DFT results

crystal & symmetry & case & theory & static permittivity \\
\hline
rhombohedral In2 Mg2 O5 & R3m & - & DFT (PBEsol) & 14.3 \\
NaLuO2 & P63/mmc & -2% uniaxial strain along [1-100] & DFT (r2SCAN) & 13.4 \\
cubic silver tetracyanoborate (AgBC4N4) & P-43m & -1% [001] uniaxial strain & DFT (PBEsol) & 3.0 \\
MgCdZn2S4 & I-42m & -1.5% uniaxial strain along [110] & DFT (PBEsol) & 8.6 \\